Calculated properties

We ran DFT-PBE on Na2MnFeF6 [C2/m] (remark: not the ground state) and found that its mean distance d_avg of the 6 nearest atoms from the Mn site is 2.142 Å.
When α-NaMnO₂ [C2/m] is calculated with DFT-PBEsol, the mean distance d_avg of the 6 nearest atoms from the Mn site is 2.085 Å.
We ran DFT-PBE on double perovskite Ba₂MnMoO₆ (remark: doubtful) and found that its mean distance d_avg of the 6 nearest atoms from the Mn site is 2.153 Å.
When monoclinic H₄FeMnO₄ [P2/m] is calculated with rVV10 (remark: not the ground state), the mean distance d_avg of the 6 nearest atoms from the Mn site is 2.205 Å.
We ran DFT-PBEsol on monoclinic MnTi₂S₂Se₂ [C2/m] and found that its mean distance d_avg of the 6 nearest atoms from the Mn site is 2.452 Å.